wurtzite GaN co-doped with Zn (16.7% of cation sites) and Sn (16.7% of cation sites), σ = 0, single SQS configuration, Ga₃₂Zn₈Sn₈N₄₈ | r2SCAN+rVV10 | Bader charge of Zn (average) 1.11 e